Q: What does PBEsol give for D022 VAl3 (space group I4/mmm) (+1.2% biaxial strain in the (001) plane)?
A: The density of states within about 0.2 eV of the Fermi level is 0.258 states/eV per atom, the mean Fermi velocity is 1.949 10⁵ m/s, the energy relative to the unstrained cell is 3.934 meV/atom and the mean in-plane stress, positive in tension is 3.606 GPa.

Task: estimate the AM05 result for CaZn2Ge2 (space group P4/nmm).
Answer: density of states within about 0.2 eV of the Fermi level 0.195 states/eV per atom

Task: estimate the PBE result for Be (space group P63/mmc) (remark: doubtful).
Answer: density of states within about 0.2 eV of the Fermi level 0.060 states/eV per atom

Q: What does PBEsol give for CoPd3Fe2 (space group Amm2)?
A: The density of states within about 0.2 eV of the Fermi level is 0.995 states/eV per atom, the spin polarisation near the Fermi level is -72.16 % and the largest spin moment on one atom is 2.846 μB.

Task: estimate the LDA result for Ag5CuSn2 (space group Pm) (remark: doubtful: the k-mesh, or the interpolation on it, may be too coarse).
Answer: density of states within about 0.2 eV of the Fermi level 0.278 states/eV per atom

Q: What does PBEsol give for ZrNbO4 (space group P-4m2)?
A: The density of states within about 0.2 eV of the Fermi level is 0.637 states/eV per atom.

Task: estimate the PBEsol result for CdZrO2Se (space group P4/mmm).
Answer: density of states within about 0.2 eV of the Fermi level 0.225 states/eV per atom

Task: estimate the rSCAN result for BaFe2P2 (space group I4/mmm) (2.5 GPa).
Answer: density of states within about 0.2 eV of the Fermi level 0.490 states/eV per atom

Q: What does PBEsol give for ScTaGa2 (space group Pmm2)?
A: The density of states within about 0.2 eV of the Fermi level is 0.707 states/eV per atom and the mean Fermi velocity is 3.079 10⁵ m/s.

Q: What does PBE give for Pb2TiTaO6 (space group P4/mmm)?
A: The density of states within about 0.2 eV of the Fermi level is 0.294 states/eV per atom and the spin polarisation near the Fermi level is 7.77 %.

Q: What does LDA give for Co3Ni3Cd2C2 (space group Pmmm)?
A: The density of states within about 0.2 eV of the Fermi level is 0.619 states/eV per atom.

Task: estimate the PBE result for Hf3Ti2N5 (space group I4/mmm).
Answer: density of states within about 0.2 eV of the Fermi level 0.379 states/eV per atom

Q: What does r2SCAN+rVV10 give for CoPdNi2Ge4 (space group Pm) ((001) biaxial strain, ε = -1.2%)?
A: The density of states within about 0.2 eV of the Fermi level is 0.304 states/eV per atom.

Task: estimate the GFN1-xTB (tight binding) result for NbSi4C5 (space group R3m).
Answer: density of states within about 0.2 eV of the Fermi level 0.434 states/eV per atom

Q: What does PBE give for B2 ScMg (space group Pm-3m)?
A: The density of states within about 0.2 eV of the Fermi level is 1.237 states/eV per atom, the mean Fermi velocity is 3.202 10⁵ m/s, the shear modulus (Hill average) is 29.47 GPa, the Young's modulus (Hill average) is 73.87 GPa, the elastic constant C11 is 65.21 GPa and the elastic constant C12 is 42.31 GPa.

Q: What does PBE give for CoNiSnSi (space group P4mm) ((001) biaxial strain, ε = -0.5%) (remark: doubtful)?
A: The density of states within about 0.2 eV of the Fermi level is 0.641 states/eV per atom.